Calculated properties

Compound	Case	Functional	Remark	Result
freestanding ZrO2 membrane with (-111) faces and 6 cation layers, derived from the monoclinic P21/c polymorph	with 2 H2O taken up on each face, doped with 1 Ti for Zr per 44 Å² cell, dopants in the second cation layer	LDA on r2SCAN+rVV10 geometries	not checked against measurements	energy to dissolve rutile TiO2 in the host and precipitate monoclinic ZrO2 0.371 eV per Ti
slab model of the orthorhombic Pca21 HfO2 (010) surface (free-standing, 6 cation layers)	polar axis c, 2×1 cell, bare, doped with 1 Ti for Hf per 53 Å² cell, dopants in the second cation layer at the face with the higher vacuum level before doping	LDA on r2SCAN+rVV10 geometries	not checked against measurements	energy to dissolve rutile TiO2 in the host and precipitate monoclinic HfO2 -0.277 eV per Ti; doping-induced change in the vacuum-level step (face with the higher undoped vacuum level minus face with the lower) -0.13 eV